{"compound": "Au2Hf2MnF14", "space_group": "C2/m", "method": "DFT (r2SCAN)", "net moment [μB/atom]": 0.26}